Crystal & Space group & System & Functional & Result \\
\hline
211 MAX phase AlZr2C & - & - & WC & calculated VBM–CBM gap 0.00 eV \\
Cu3AsSe4 & P-43m, no. 215 & - & MVS & density of states within about 0.2 eV of the Fermi energy 0.301 states/eV per atom \\
ordered In0.75Ga0.25As & I4/mmm, no. 139 & under 2 GPa & DFT (r2SCAN) & density of states within about 0.2 eV of the Fermi energy 0.520 states/eV per atom \\
WPd3Se5 & R3, no. 146 & - & r2SCAN-L & average volume per atom 19.6 Å³ per atom \\
Ag2SbAlSe4 & Ama2, no. 40 & - & MACE-MPA-0 (machine-learned potential) & formation enthalpy -0.33 eV per atom \\
Tl4MoS4 & P-43m & - & DFT (LDA) & average volume per atom 25.2 Å³ per atom \\
ordered Mg0.5Cd0.5Te & P-4m2, no. 115 & - & LDA (VWN) & calculated lowest direct bandgap 1.252 eV \\
cinnabar cadmium telluride & - & +1.2% shear, axes [11-20] and [0001] & DFT-PBEsol & median optical transition energy 3.202 eV; strain-induced change in total energy 0.248 meV atom⁻¹; τ 0.238 GPa \\